We ran G0W0@r²SCAN (with r²SCAN's spin-orbit coupling added) on Zn2GeSe4 (space group I-4) and found that its calculated Eg^dir (G0W0+SOC) is 2.24 eV and its calculated direct QP gap minus fundamental QP gap (G_0W_0, SOC included) is 0.00 eV. When HgGa4As4S (space group R3m) is calculated with G0W0@r²SCAN (with r²SCAN's spin-orbit coupling added), the calculated Eg^dir (G0W0+SOC) is 1.00 eV and the calculated direct QP gap minus fundamental QP gap (G_0W_0, SOC included) is 0.00 eV. When PtS (space group P42/mmc) is calculated with G0W0@r²SCAN (with r²SCAN's spin-orbit coupling added), the calculated Eg^dir (G0W0+SOC) is 1.37 eV and the calculated direct QP gap minus fundamental QP gap (G_0W_0, SOC included) is 0.03 eV. We ran G0W0@r²SCAN (with r²SCAN's spin-orbit coupling added) on zinc-blende GaSb (space group F-43m) and found that its calculated Eg^dir (G0W0+SOC) is 0.57 eV and its calculated direct QP gap minus fundamental QP gap (G_0W_0, SOC included) is 0.00 eV. When K3NaW2O8 (space group C2/c) is calculated with G0W0@r²SCAN (with r²SCAN's spin-orbit coupling added), the calculated Eg^dir (G0W0+SOC) is 7.79 eV and the calculated direct QP gap minus fundamental QP gap (G_0W_0, SOC included) is 0.00 eV. When MgAl2GeN4 (space group Pmn21) is calculated with G0W0@r²SCAN (with r²SCAN's spin-orbit coupling added), the calculated Eg^dir (G0W0+SOC) is 5.48 eV and the calculated direct QP gap minus fundamental QP gap (G_0W_0, SOC included) is 0.00 eV. When BiInTeO6 (space group P-31c) is calculated with G0W0@r²SCAN (with r²SCAN's spin-orbit coupling added), the calculated Eg^dir (G0W0+SOC) is 3.84 eV and the calculated direct QP gap minus fundamental QP gap (G_0W_0, SOC included) is 0.33 eV. We ran G0W0@r²SCAN (with r²SCAN's spin-orbit coupling added) on CaAl2Si2-type BaMg2As2 and found that its calculated Eg^dir (G0W0+SOC) is 2.44 eV and its calculated direct QP gap minus fundamental QP gap (G_0W_0, SOC included) is 0.47 eV.